r2SCAN meta-GGA predicts that Gd$_3$SbO$_7$ (Cmcm, #63) (remark: the magnetic order is undecided) has a largest atomic moment of 6.88 μB, a magnetisation of 0.00 T and a lead of parallel spins over the best other order of -3 meV per magnetic atom.